{"compound": "monoclinic Ti4CO5", "space_group": "C2/m", "method": "r2SCAN+U", "bulk resistivity times mean free path along the axis where the product is largest [×10⁻¹⁶ Ω m²]": 77.3}
{"compound": "orthorhombic Ir6ZrSc5", "space_group": "Immm", "method": "DFT-r2SCAN", "bulk resistivity times mean free path along the axis where the product is largest [×10⁻¹⁶ Ω m²]": 37.5}
{"compound": "monoclinic ZnPdLa2", "space_group": "P2_1/m", "method": "DFT-r2SCAN", "bulk resistivity times mean free path along the axis where the product is largest [×10⁻¹⁶ Ω m²]": 25.0}
{"compound": "tetragonal TaAg2Se4", "space_group": "P-42m", "method": "r2SCAN+rVV10", "bulk resistivity times mean free path along the axis where the product is largest [×10⁻¹⁶ Ω m²]": 31.6}
{"compound": "tetragonal Sn4Pd15Fe", "space_group": "P4/mmm", "method": "DFT-r2SCAN", "bulk resistivity times mean free path along the axis where the product is largest [×10⁻¹⁶ Ω m²]": 41.7, "current spin polarization [%]": 42}
{"compound": "trigonal Pt2MgSrGe2", "space_group": "P-3m1", "method": "DFT-r2SCAN", "bulk resistivity times mean free path along the axis where the product is largest [×10⁻¹⁶ Ω m²]": 70.2}
{"compound": "tetragonal Fe4Ta4Si7", "space_group": "I4/mmm", "method": "DFT-r2SCAN", "bulk resistivity times mean free path along the axis where the product is largest [×10⁻¹⁶ Ω m²]": 26.0}
{"compound": "hexagonal InAgSc", "space_group": "P-62m", "method": "DFT-r2SCAN", "bulk resistivity times mean free path along the axis where the product is largest [×10⁻¹⁶ Ω m²]": 71.2}
{"compound": "orthorhombic InZn2Ir2NiZr3", "space_group": "Amm2", "method": "DFT-r2SCAN", "bulk resistivity times mean free path along the axis where the product is largest [×10⁻¹⁶ Ω m²]": 26.5}
{"compound": "orthorhombic AlGd2", "space_group": "Pnma", "method": "DFT-r2SCAN", "bulk resistivity times mean free path along the axis where the product is largest [×10⁻¹⁶ Ω m²]": 28.1, "current spin polarization [%]": 15}
{"compound": "hexagonal BiTi2As", "space_group": "P6_3/mmc", "method": "DFT-r2SCAN", "bulk resistivity times mean free path along the axis where the product is largest [×10⁻¹⁶ Ω m²]": 36.2}
{"compound": "Fe3RuRh12", "space_group": "P4/mmm", "method": "DFT-r2SCAN", "bulk resistivity times mean free path along the axis where the product is largest [×10⁻¹⁶ Ω m²]": 17.8, "current spin polarization [%]": -4}
{"compound": "orthorhombic Al8Ag3Y3", "space_group": "Immm", "method": "DFT-r2SCAN", "bulk resistivity times mean free path along the axis where the product is largest [×10⁻¹⁶ Ω m²]": 42.5}
{"compound": "orthorhombic Ga4AuRhY2", "space_group": "Amm2", "method": "DFT-r2SCAN", "bulk resistivity times mean free path along the axis where the product is largest [×10⁻¹⁶ Ω m²]": 25.9}
{"compound": "monoclinic Hf5ScC6", "space_group": "C2/m", "method": "DFT-r2SCAN", "bulk resistivity times mean free path along the axis where the product is largest [×10⁻¹⁶ Ω m²]": 18.2}
{"compound": "tetragonal Y8Ge5Sb", "space_group": "I-4", "method": "DFT-r2SCAN", "bulk resistivity times mean free path along the axis where the product is largest [×10⁻¹⁶ Ω m²]": 58.7, "current spin polarization [%]": 63}